When a t-HfO2 (100) slab in vacuum (P42/nmc, 8 cation layers) (indexed on a 3.6 × 3.6 × 5.2 Å cell, with 4 H2O taken up on each face per 37 Å² cell) is calculated with r2SCAN+rVV10 (remark: not checked against measurements; it may have no barrier to the lower form; some molecules are loosely bound and turn easily; sensitive to the arrangement of H; only metastable), the d_1,2 (cation layers numbered from the higher-E_vac surface) is 1.588 Å, the d_2,3 (cation layers numbered from the higher-E_vac surface) is 1.923 Å, the d_3,4 (cation layers numbered from the higher-E_vac surface) is 1.719 Å, the d_4,5 (cation layers numbered from the higher-E_vac surface) is 1.854 Å, the d_5,6 (cation layers numbered from the higher-E_vac surface) is 1.684 Å and the d_6,7 (cation layers numbered from the higher-E_vac surface) is 1.989 Å.